RhZrHf₂ in P4/mmm, -0.8% uniaxial strain along [110]
functional: PBEsol
mean atomic volume: 19 Å³ per atom

YHfTaO6 in P42nm
functional: r2SCAN+D3(BJ)-ATM
ΔH_f: -3.6 eV per atom